Computed values

Crystal & Symmetry & System & Method & Volume [Å³/atom] \\
\hline
B1 Ga1 In2 P4 & Amm2, orthorhombic & - & PET-OMAD-S (machine-learned potential) & 20 \\
Cu1 S1 Tl1 & P4/nmm, tetragonal & - & rVV10 & 22 \\
Mg4CuGa & I422 & -3% biaxial strain in the (100) plane & PET-MAD-S 1.6 (machine-learned potential) & 18 \\
Al1 B2 Ga1 Sb4 & Pmm2, orthorhombic & (001)-plane biaxial strain: +3% & LDA & 23 \\